1. gas-phase reaction Zr(CH3O)(MeCp)2(CH3) → Zr(MeCp)2(CH3) + CH3O: optB88-vdW//PBE0-D3(BJ) (remark: not checked against measurements) ΔH_rxn at 298 K 424.5 kJ mol⁻¹
2. 3C-SiC [F-43m], Y on C's site, charge +3, Y relaxed off the site: HSE06 (remark: from a small supercell, whose images affect the defect strongly) distance r(Y–Si) to the 2 nearest Si atoms adjacent to Y or to its site before relaxation 2.42 Å, Y–Si stretching force constant for the 2 nearest Si atoms among the neighbors of Y and of its initial site 14.7 eV/Å², distance r(Y–C) to the 4 nearest C atoms adjacent to Y or to its site before relaxation 2.51 Å, Y–C stretching force constant for the 4 nearest C atoms among the neighbors of Y and of its initial site 3.0 eV/Å², interatomic distance between Y and the 3rd through 4th nearest of the silicon atoms neighboring it or its unrelaxed position 2.77 Å, Y–Si bond-stretching force constant (3rd to 4th closest Si atoms among the neighbours of Y and of its original site) 6.8 eV/Å²
3. bare Ru(0001), gain peak (mostly the antisymmetric C-H stretch of CH3 bonded to N; the lower in wavenumber of 2 such) in the infrared difference spectrum (after less before, reacting groups only, field normal to the surface, 20 cm-1 line width) of the step Hf(NMe2)4 → Hf(NMe2)3* + NMe2*, 1.0 nm² cell: r2SCAN+rVV10 (remark: such values missed their lab check in r2SCAN+rVV10; the product may have lower forms) harmonic frequency 2992 cm⁻¹
4. the reaction CH2C* → CH2* + C* on Ni/Si-terminated NiSi(010) (axes b < a < c): optB88-vdW//rev-vdW-DF2 (remark: the same calculation in rev-vdW-DF2 missed its lab check) transition-state energy relative to the adsorbed reactant 1.87 eV